Computed values

crystal & case & functional & remark & mean initial-state O 1s binding-energy shift (relative to the same atoms without the defect) [eV] \\
\hline
non-crystalline In–Ga–Zn oxide with [In]:[Ga]:[Zn] = 2:1:2 & 14 non-hydroxyl O atoms (those within 4 Å of the defect) at interstitial H (charge +1; as a hydroxyl; nearest metals In at 2.6 Å, Zn at 2.7 Å, In at 2.7 Å, Ga at 2.7 Å and In at 3.0 Å) & r²SCAN & not checked against measurements; a learned potential made the glass; without the cell's charged background, about 0.2 eV higher per unit of positive charge & 0.10 \\
amorphous In-Zn-O with In:Zn = 1:1 & 13 O atoms (those within 4 Å of the defect) at an O vacancy holding one H (charge +1; as H on metal; the missing O was bonded to 3 In; nearest metals In at 1.9 Å, In at 2.3 Å, In at 2.6 Å, Zn at 3.3 Å and Zn at 3.3 Å) & r²SCAN & not checked against measurements; a learned potential made the glass; includes a lasting rearrangement of the glass; without the cell's charged background, about 0.2 eV higher per unit of positive charge & -0.03 \\
amorphous Ga-Zn oxide (Ga:Zn = 1:1) & 13 non-hydroxyl O atoms (those within 4 Å of the defect) at interstitial H (charge -1; as a hydroxyl; nearest metals Zn at 2.4 Å, Zn at 2.5 Å, Ga at 2.6 Å, Ga at 2.7 Å and Zn at 2.7 Å) & r²SCAN & not checked against measurements; a learned potential made the glass; metals trap two of the electrons; includes a lasting rearrangement of the glass; without the cell's charged background, about 0.2 eV higher per unit of positive charge & -0.12 \\
amorphous Ga-Zn oxide (Ga:Zn = 2:1) & 13 O atoms (those within 4 Å of the defect) at an O vacancy holding one H (charge +1; as H on metal; the missing O was bonded to 2 Ga and 1 Zn; nearest metals Ga at 1.7 Å, Zn at 2.0 Å, Ga at 2.5 Å, Zn at 2.9 Å and Ga at 3.1 Å) & r²SCAN & not checked against measurements; a learned potential made the glass; includes a lasting rearrangement of the glass; without the cell's charged background, about 0.2 eV higher per unit of positive charge & -0.02 \\
amorphous In-Ga-Zn oxide (In:Ga:Zn = 2:1:1) & 19 O atoms (those within 4 Å of the defect) at an O vacancy holding two H (charge 0; as two H on metals; the missing O was bonded to 1 In, 2 Ga and 1 Zn; nearest metals Ga at 1.7 Å, Zn at 1.8 Å, In at 2.2 Å, Ga at 3.1 Å and In at 3.7 Å) & r²SCAN & not checked against measurements; a learned potential made the glass & -0.20 \\
amorphous In-Ga-O with In:Ga = 2:1 & 12 O atoms (those within 4 Å of the defect) at an O vacancy (charge +2; the missing O was bonded to 3 In; nearest metals In at 2.2 Å, In at 2.3 Å, In at 2.5 Å, In at 3.4 Å and In at 3.4 Å) & r²SCAN & not checked against measurements; a learned potential made the glass; without the cell's charged background, about 0.2 eV higher per unit of positive charge & 0.29 \\
amorphous In-Zn oxide (In:Zn = 1:2) & 13 O atoms (those within 4 Å of the defect) at an O vacancy holding one H (charge -1; as H on metal; the missing O was bonded to 2 In and 2 Zn; nearest metals Zn at 1.9 Å, In at 2.1 Å, In at 2.3 Å, Zn at 2.7 Å and Zn at 3.2 Å) & r²SCAN & not checked against measurements; a learned potential made the glass; it may ionize in a larger cell; metals trap two of the electrons, and in HSE06 such forms are almost never as stable as charge +1; without the cell's charged background, about 0.2 eV higher per unit of positive charge & 0.02 \\
non-crystalline In–Ga–Zn oxide with [In]:[Ga]:[Zn] = 1:1:2 & 10 non-hydroxyl O atoms (those within 4 Å of the defect) at interstitial H (charge -1; as a hydroxyl; nearest metals Zn at 2.5 Å, Zn at 2.6 Å, Zn at 2.6 Å, Zn at 2.6 Å and In at 2.7 Å) & r²SCAN & not checked against measurements; a learned potential made the glass; it may ionize in a larger cell; metals trap two of the electrons, and in HSE06 such forms are almost never as stable as charge +1; includes a lasting rearrangement of the glass; without the cell's charged background, about 0.2 eV higher per unit of positive charge & -0.05 \\
amorphous In-Zn-O with In:Zn = 1:5 & 13 O atoms (those within 4 Å of the defect) at an O vacancy (charge 0; the missing O was bonded to 2 In and 2 Zn; nearest metals Zn at 1.7 Å, In at 1.9 Å, In at 2.3 Å, Zn at 2.3 Å and Zn at 2.9 Å) & r²SCAN & not checked against measurements; a learned potential made the glass; it may ionize in a larger cell & 0.13 \\
amorphous In-Ga-O with In:Ga = 1:5 & 11 O atoms (those within 4 Å of the defect) at an O vacancy holding one H (charge +1; as H on metal; the missing O was bonded to 3 Ga; nearest metals Ga at 1.5 Å, Ga at 1.9 Å, Ga at 3.4 Å, Ga at 3.6 Å and Ga at 3.6 Å) & r²SCAN & not checked against measurements; a learned potential made the glass; includes a lasting rearrangement of the glass; without the cell's charged background, about 0.2 eV higher per unit of positive charge & -0.02 \\
non-crystalline In–Ga–Zn oxide with [In]:[Ga]:[Zn] = 3:1:1 & 17 O atoms (those within 4 Å of the defect) at an O vacancy with one H 2.2 Å away (charge -1; as H on metal; the missing O was bonded to 2 In and 1 Zn; the metals nearest to the vacant site are In at 1.6 Å, Zn at 1.7 Å, In at 2.4 Å, Ga at 3.3 Å and In at 3.5 Å) & r²SCAN & not checked against measurements; a learned potential made the glass; it may ionize in a larger cell; metals trap two of the electrons, and in HSE06 such forms are almost never as stable as charge +1; without the cell's charged background, about 0.2 eV higher per unit of positive charge & -0.07 \\